HfW2Au (P4/nmm) by r²SCAN+rVV10 → total magnetic moment per atom 0.0 μB per atom
LaPdGe (Imm2) by r2SCAN → total magnetic moment per atom 0.0 μB per atom